DFT results

the gas-phase oxidative addition PtCl2(CO)2 + H2O → PtH(OH)Cl2(CO)2 | transition-state theory with Eckart tunneling on CCSD(T)//ωB97X-D3(BJ) (remark: the same calculation in ωB97M-V missed its lab check on rates; may be far slower at low pressure; its basis overbinds saddles with such heavy atoms, so the barrier is probably too low) | log10 of the rate constant in cm³ molecule⁻¹ s⁻¹ (100 °C, high-pressure limit): -49.8 | log10 of the rate constant in cm³ molecule⁻¹ s⁻¹ (200 °C, high-pressure limit): -42.2 | log10 of the rate constant in cm³ molecule⁻¹ s⁻¹ (300 °C, high-pressure limit): -37.1 | log10 of the rate constant in cm³ molecule⁻¹ s⁻¹ (400 °C, high-pressure limit): -33.5
melt-quenched amorphous InGaZnO4 (quench rate 3 K/ps), Zn atom (bonded to 4 O; 2.36 Å from the defect) at interstitial H (charge +1; as a hydroxyl; nearest metals Zn at 2.4 Å, Zn at 2.5 Å, In at 2.6 Å, Ga at 2.9 Å and In at 3.0 Å) | HSE06 on r2SCAN geometries (remark: such values missed their lab check; a learned potential made the glass; includes a lasting rearrangement of the glass) | quadrupole coupling C_Q of ⁶⁷Zn: 24.9 MHz
nitrogen atom adsorbed on the clean (110) facet of RuO2, surface coverage 0.85 /nm² | vdW-DF2 (remark: the same calculation in r2SCAN+rVV10 missed its lab check; at best metastable, as a reacted form is lower in r2SCAN+rVV10) | adsorption energy (negative if bound): -3.87 eV | adsorption energy (against half a free N2 molecule): 1.25 eV
CaIrIn4 in Pmma, r2SCAN structure, axes b < c < a | HSE06 | ballistic conductance per area (across the (001) plane): 0.207 ×10¹⁵ S/m² | ballistic conductance per area (across the (100) plane): 0.199 ×10¹⁵ S/m² | ballistic conductance per area (across the (010) plane): 0.314 ×10¹⁵ S/m² | ballistic conductance per area (across the (110) plane): 0.297 ×10¹⁵ S/m² | ballistic conductance per area (across the (101) plane): 0.214 ×10¹⁵ S/m² | ballistic conductance per area (across the (011) plane): 0.301 ×10¹⁵ S/m²
fcc Cu(111) / ~10 Å melt-quenched Ti2ON / fcc Cu(111) junction, energy minimum of 3 small configurations, bottom-up stacking, close-packed rows parallel, lead orientations aligned | r2SCAN + Landauer transport (remark: this method missed its lab check on sharp joins of pure metals; a learned potential made the glass) | specific resistance: 4.04 fΩ m² | mean electron reflection probability: 81.8 % | Landauer conductance per area: 0.2025 ×10¹⁵ S/m²
gaseous AlCl(NMe2)2⁺, doublet, cation of: chlorobis(dimethylamido)aluminium | ωB97X-D3(BJ) | Al-Cl distance: 2.052 Å | shortest Al-N distance (center to ligand): 1.730 Å | longest Al-N distance (center to ligand): 1.919 Å | smallest Cl-Al-N angle: 110 degrees | largest Cl-Al-N angle: 134 degrees | N-Al-N angle: 117 degrees
diffusion of the Ni_i defect along the Σ = 5 (310)[001] symmetric tilt CSL boundary in NiAl of the CsCl structure type | PBEsol (remark: not checked against measurements; may depend on the cell's width) | migration barrier (along [1-30]): 2.10 eV | migration barrier in the easiest direction minus the bulk's: 0.97 eV | migration barrier in the easiest direction minus the bulk's, plus the segregation energy: -2.59 eV
a-In-Zn-O (cation ratio In:Zn = 1:1), In atom (bonded to 5 O; 3.98 Å from the defect) at interstitial H (charge +1; as a hydroxyl; nearest metals Zn at 2.2 Å, Zn at 2.3 Å, In at 2.4 Å, Zn at 2.8 Å and In at 2.9 Å) | HSE06 on r2SCAN geometries (remark: such values missed their lab check, which had only other elements; a learned potential made the glass) | quadrupole coupling C_Q of ¹¹⁵In: -314 MHz
EtSH adsorbed on 4H-SiC(0001), with one H on each top Si atom, adsorbed without dissociation, 1.02/nm² | r2SCAN+rVV10 (remark: not checked against measurements) | adsorption energy (negative if bound): -0.25 eV
amorphous Si36F8O68 representing fluorosilicate glass (SiOF) with 7 at.% F, reaction Si-O + H2 → Si-H + H-O of one molecule with one Si-O bond, one 1.62 Å bond taken as typical, in a 150° Si–O–Si linkage with 4 O on the attacked Si and 2 Si on the leaving-group O, once the product has formed | r2SCAN+rVV10 (remark: the glass is a bond-switching model) | Bader charge of the attacked Si: 3.14 e | Bader charge of the leaving O: -1.46 e | Bader charge of the molecule's attacking H: -0.66 e | Bader charge of the transferred H: 0.66 e
otherwise hydrogen-saturated 2×1 silicon (001) surface, band of the wag of H bonded to B and Si (mixed with the motion of the slab's own bonds; twist of BH2 bonded to two Si; one mode per cell) at the reacting site after the step B2H6(g) → BH3* + BH3(g) (at the two atoms of one dimer (bare Si and bare Si)), A_cell = 2.4 nm² | r2SCAN+rVV10 (remark: not checked against measurements; this method's intensities are noisy on Si and Ge, and weak ones by twofold or more; the product may have lower forms; less sure, as it couples to atoms that were held) | infrared intensity (per cell, field normal to the surface): 0.0 km/mol
bare AlN(10-10), band of the antisymmetric C-H stretch of CH3 bonded to N (4 modes per cell) at the reacting site after the step SiMe3(NMe2) → SiMe3* + NMe2*, A_cell = 0.9 nm² | PBEsol (remark: the product may have lower forms) | mean length of the stretching bonds: 1.113 Å